* VTaC2 (#123): r2SCAN lowest ω_opt(Γ) (< 0 if imaginary) 199.2 cm-1
* PtNiGeSi (#31): PET-OMat-S (machine-learned potential) lowest ω_opt(Γ) (< 0 if imaginary) 67.60 cm-1
* Fe3CoPdNi (Amm2): SevenNet-l3i5 (machine-learned potential) lowest ω_opt(Γ) (< 0 if imaginary) 103.0 cm-1
* HfSn2S6 (#12): PET-OMAD-S+D3(BJ) (machine-learned potential) lowest ω_opt(Γ) (< 0 if imaginary) 42.66 cm-1
* ordered InSe0.5S0.5 (#164): MACE-MPA-0+D3(BJ) (machine-learned potential) lowest ω_opt(Γ) (< 0 if imaginary) 20.49 cm-1
* Pb6SeS5 (#12): PBE lowest ω_opt(Γ) (< 0 if imaginary) 26.85 cm-1
* Ga2AlPAs2 (#156): PBEsol lowest ω_opt(Γ) (< 0 if imaginary) 59.65 cm-1
* ordered Cs0.8Rb0.2F (#12): PET-MAD-S 1.6 (machine-learned potential) lowest ω_opt(Γ) (< 0 if imaginary) 43.94 cm-1
* Ga3SbS4 (#139): PBEsol lowest ω_opt(Γ) (< 0 if imaginary) 68.94 cm-1
* ordered Cd0.75Hg0.25S0.5Se0.5 (#8): Stillinger-Weber (force field) lowest ω_opt(Γ) (< 0 if imaginary) 64.64 cm-1
* ordered YSc1.5Al0.5N3 (#12): PET-OMat-S (machine-learned potential) lowest ω_opt(Γ) (< 0 if imaginary) -94.96 cm-1
* Cu4OS (P-43m): MACE-MPA-0 (machine-learned potential) lowest ω_opt(Γ) (< 0 if imaginary) -36.85 cm-1
* NbVN2 (#156): MACE-MPA-0 (machine-learned potential) (remark: doubtful: it relaxed to a cell whose proportions differ from the given one's by over 8%) lowest ω_opt(Γ) (< 0 if imaginary) 107.6 cm-1
* BiSb3Se2Te4 (#8): MACE-MPA-0+D3(BJ) (machine-learned potential) lowest ω_opt(Γ) (< 0 if imaginary) 44.87 cm-1
* Cd4HgTe5 (R3m): Stillinger-Weber (force field) lowest ω_opt(Γ) (< 0 if imaginary) 26.90 cm-1
* ScNbSe4 (#10): rev-vdW-DF2 lowest ω_opt(Γ) (< 0 if imaginary) -64.61 cm-1
* Ta2W2Mo (#8): PET-OMat-S (machine-learned potential) lowest ω_opt(Γ) (< 0 if imaginary) 115.1 cm-1
* SnSi2CGe2 (#44): PET-MAD-S 1.6 (machine-learned potential) lowest ω_opt(Γ) (< 0 if imaginary) 115.3 cm-1
* ordered Ge0.5SiSn0.5C (#156): PET-MAD-S 1.6 (machine-learned potential) lowest ω_opt(Γ) (< 0 if imaginary) 103.2 cm-1
* Sb2STe2 (#12): PET-MAD-S 1.6+D3(BJ) (machine-learned potential) lowest ω_opt(Γ) (< 0 if imaginary) -44.91 cm-1
* ordered InP0.5Sb0.5 (#156): PET-OMat-S (machine-learned potential) lowest ω_opt(Γ) (< 0 if imaginary) 32.03 cm-1
* ordered Mg0.2Cd0.2Zn0.6S (#160): PET-OMat-S (machine-learned potential) lowest ω_opt(Γ) (< 0 if imaginary) 37.65 cm-1
* TiWO5 (#31): PBEsol lowest ω_opt(Γ) (< 0 if imaginary) 23.48 cm-1
* CdHgZnTe3 (#44): Stillinger-Weber (force field) lowest ω_opt(Γ) (< 0 if imaginary) 48.45 cm-1